DFT results

hybrid DFT (HSE06) gives CsNaMg2Sb2 (P-3m1) an enthalpy of formation of -0.6 eV/atom. SCAN gives AgIn (Pmma) (remark: doubtful: it includes the strain energy of another functional's geometry) an enthalpy of formation of 0.0 eV/atom. DFT (LDA) predicts that AlCu₄Zn (C2/m) (remark: doubtful: it includes the strain energy of another functional's geometry) has an enthalpy of formation of -0.1 eV/atom. hybrid DFT (HSE06) gives Ge₃S₂Se₃Te (P3m1) (remark: doubtful: it includes the strain energy of another functional's geometry) an enthalpy of formation of 0.0 eV/atom. rMS-RPBEl predicts that AuCa₃Ir₂ (P4/mmm) (remark: doubtful: it includes the strain energy of another functional's geometry) has an enthalpy of formation of -0.1 eV/atom. AM05 predicts that Ti2Co3Cu (R-3m) (remark: doubtful: it includes the strain energy of another functional's geometry) has an enthalpy of formation of -0.2 eV/atom. DFT (PBEsol) gives AuMg₂N (R3m) an enthalpy of formation of -0.6 eV/atom. rVV10 gives Br₆SrTh (C2/m) an enthalpy of formation of -2.2 eV/atom.